Computed values

At the r²SCAN level, Li2PtH6 (space group Fm-3m) shows an energy offset between the first and second valence bands of 0.27 eV.
According to r2SCAN+rVV10, orthorhombic Nd(HSeO3)(SeO3)·2H2O (space group P2_12_12_1, #19) (remark: 4f levels left out) has an E_hull of 0.0 meV atom⁻¹ and a theoretical density of 3.78 g cm⁻³.
According to r2SCAN+rVV10, rhombohedral CdIn4P4Se (space group R3m, #160) has a band gap pressure coefficient of 74.9 meV/GPa, a calculated band gap volume deformation potential of -5.03 eV, a calculated volume deformation potential of the minimum direct band gap of -5.03 eV and an inverse volume compressibility of 67.1 GPa.
At the r²SCAN level, orthorhombic Cu4Si (space group Imma, #74) shows a real part of the dielectric function at 633 nm of -7.0 and an imaginary part of the relative permittivity at 633 nm of 15.
At the r²SCAN level, CaCu2In3 (space group P6/mmm) shows a hyperbolic spectral bandwidth Δ(ħω) of 0.00 eV and an average interband ε₂ between 800 and 2500 nm of 33.
At the r2SCAN+rVV10 level, LiPuBr6 (space group C2/m) shows a m_h* at 8° from [10−1] of 1.8 m_0, a hole effective mass along [010] of 5.7 m_0 and a m_h* at 8° from [101] of 8.1 m_0.
According to r²SCAN, hexagonal Ho5Pt3 (space group P6_3/mcm, #193) has a number of interstitial electrons per formula unit of 0.12.
According to r²SCAN, orthorhombic NbVFe (space group Imma, #74) has a colour parameter L* of 83, a CIELAB a* of -3, a CIELAB b* of 4 and a C*_ab of 5.
According to r2SCAN+rVV10, monoclinic BaAg2GeSe2S2 (space group C2, #5) has a Ge 4p orbital occupancy per atom of 2.2, a Se 4p orbital occupancy per atom of 4.8, a selenium 4p band centre (filled states only, valence band top at zero) of -3.45 eV, a S 3p orbital occupancy per atom of 4.9 and a sulfur 3p band centre (filled states only, valence band top at zero) of -3.70 eV.
At the r²SCAN level, MnPd7Au4 (space group P-1) shows a magnetization M of 0.00 μB/atom.
At the r²SCAN level, rhombohedral Mg2Ni3Sn2 (space group R3m, #160) shows a hyperbolic spectral bandwidth Δ(ħω) of 0.00 eV and an average interband ε₂ between 800 and 2500 nm of 26.
At the r²SCAN level, monoclinic Ca3ScZr2As6 (space group C2/m, #12) shows a reflection dip wavelength λ_dip of 450 nm and a reflectivity at the dip wavelength of 27 %.
At the HSE06 level, orthorhombic K3TiF8 (space group Cmcm, #63) shows a calculated E_g^dir of 4.38 eV.
At the r²SCAN level, tetragonal Mg4CrRh5 (space group P4/mmm, #123) shows an intraband plasma frequency of 4.50 eV, a root mean square (RMS) electron velocity on the Fermi surface of 4.67 ×10⁵ m/s, a product of resistivity and mean free path of 12.3 ×10⁻¹⁶ Ω m², a smallest intraband plasma frequency of 3.21 eV, a maximum Drude plasma frequency of 5.03 eV and a product of resistivity and electron mean free path along the most favourable axis of 10.1 ×10⁻¹⁶ Ω m².
At the r²SCAN level, tetragonal CaY3Ru2 (space group P4/mmm, #123) shows a resistivity–mean free path product along the worst axis of 22.8 ×10⁻¹⁶ Ω m².
According to r²SCAN, monoclinic ordered Na0.5Li1.5CeSe3 (space group C2/m, #12) has an avg. Bader vol. (Na) of 9.2 Å3, an avg. Bader vol. (Li) of 4.2 Å3, an avg. Bader vol. (Ce) of 19.5 Å3 and an avg. Bader vol. (Se) of 37.6 Å3.